Calculated properties

r²SCAN-L gives a (101̄1) slab of Al2 Cu3 (R3̄m) (d_slab = 9.3 Å) (remark: doubtful) a density of states within about 0.2 eV of the Fermi level of 0.320 states/eV per atom.
r2SCAN gives a (100) surface slab of Ni1 Rh4 Zn1 (about 13 Å thick, orientation given in the ordered crystal's axes, with platinum in place of the outermost nickel) a density of states within about 0.2 eV of the Fermi level of 1.419 states/eV per atom.
SG4 predicts that the (001) surface of CuSn2 (Pnma) (5.9 Å film) has a density of states within about 0.2 eV of the Fermi level of 0.484 states/eV per atom.
optPBE-vdW gives Au3 La3 Y2 (Immm) a density of states within about 0.2 eV of the Fermi level of 1.024 states/eV per atom.
HSE06 gives a (110) slab of Mn1 Nb2 Pd1 (P4/mmm) (d_slab = 8.1 Å) a density of states within about 0.2 eV of the Fermi level of 0.501 states/eV per atom.
PBEsol gives a (100) slab of orthorhombic CrB (d_slab = 8.7 Å) a density of states within about 0.2 eV of the Fermi level of 0.800 states/eV per atom.
optPBE-vdW predicts that a (001) slab of Pb8 Te1 (I4/mmm) (d_slab = 10.0 Å) has a density of states within about 0.2 eV of the Fermi level of 0.520 states/eV per atom.
HSE06 predicts that the (001) surface of Sr5Ga2 (C2/c) (4.0 Å film) has a density of states within about 0.2 eV of the Fermi level of 1.282 states/eV per atom.
PBEsol gives a (100) slab of Cu2 Si2 Yb1 (I4/mmm) (d_slab = 5.9 Å) a density of states within about 0.2 eV of the Fermi level of 1.875 states/eV per atom.
HISS gives a (100) slab of Au2 Ga2 Y1 (P4/nmm) (d_slab = 8.5 Å) (remark: doubtful: the cells may differ in a second way, such as a distortion that only some of them made, so their differences needn't come from the stated change) a density of states within about 0.2 eV of the Fermi level of 0.329 states/eV per atom.
HSE06 predicts that a (112̄0) slab of Al1 C1 Ti2 (R3m) (d_slab = 7.6 Å) has a density of states within about 0.2 eV of the Fermi level of 0.435 states/eV per atom.
HISS gives a (101̄0) slab of Co2 Fe2 Ni1 Pt1 (P3̄m1) (d_slab = 14.0 Å) (remark: doubtful: the cells may be in different spin or electronic states, so their differences needn't come from the stated change) a density of states within about 0.2 eV of the Fermi level of 0.168 states/eV per atom and a spin polarisation near the Fermi level of 47.83 %.